formula, space group, case, method, remark, result
A15 AuTa₃, -, "Co(Au), site fraction 1/8", HSE12s, -, DOS within ~0.4 eV of EF 0.891 states/eV per atom
silicon carbide, Cm, "P(Si) (site 7 of 7), with 14.3% phosphorus", GFN1-xTB (tight binding), -, DOS within ~0.4 eV of EF 0.088 states/eV per atom
MgYGe (magnesium yttrium germanide), I4/mmm, "Al(Ge), site fraction 1/10", HSE06, -, DOS within ~0.4 eV of EF 0.306 states/eV per atom
Zr3Zn3N, Fd-3m, -, r²SCAN+D3(BJ)-ATM, -, DOS within ~0.4 eV of EF 0.596 states/eV per atom
Y2Pd3RhGe4, P-4m2, "neutral Pd vacancy (5-fold site), 40-atom cell", HSEsol, -, DOS within ~0.4 eV of EF 0.386 states/eV per atom
CdI2-type hafnium ditelluride, -, "Ir(Hf), site fraction 1/9", r²SCAN, -, DOS within ~0.4 eV of EF 0.214 states/eV per atom
Ni₅Si₃ (nickel silicide), P6₃/mcm, -, AM05, -, DOS within ~0.4 eV of EF 0.373 states/eV per atom
TiCoGe (titanium cobalt germanide), P31m, -, HSE06, -, DOS within ~0.4 eV of EF 0.292 states/eV per atom; spin polarization near the Fermi level 25.07 %; maximum local spin moment 1.570 Bohr magnetons
intermetallic Ni₃Ag₃Sn₂, Pmm2, "Ni(Sn)× (site 2 of 2), 32-site supercell", HSE06, -, DOS within ~0.4 eV of EF 0.418 states/eV per atom
Hf2ZrVSe8, P2/m, -, BEEF-vdW, -, DOS within ~0.4 eV of EF 0.355 states/eV per atom; spin polarization near the Fermi level 65.30 %; maximum local spin moment 1.420 Bohr magnetons
intermetallic Au₃Ag₃Al₂, P-62m, "Au(Ag)×, 24-site supercell", HSE06, -, DOS within ~0.4 eV of EF 0.182 states/eV per atom
Y₃LaPo₄, Pm-3m, -, PBEsol, -, DOS within ~0.4 eV of EF 0.718 states/eV per atom
Sn₂AsTe, P-3m1, "Cl(Te) (site 2 of 2), site fraction 1/9", HSE03, -, DOS within ~0.4 eV of EF 0.377 states/eV per atom
intermetallic TiNb₅, C2/m, -, LDA, -, DOS within ~0.4 eV of EF 1.478 states/eV per atom
intermetallic Y₃Zn₂Al₇, R-3m, -, PBEsol, doubtful, DOS within ~0.4 eV of EF 0.345 states/eV per atom
MgNi₄P₂ (magnesium nickel phosphide), P4₂/mnm, "Ni(Mg)×, 28-site supercell", r²SCAN, -, DOS within ~0.4 eV of EF 0.544 states/eV per atom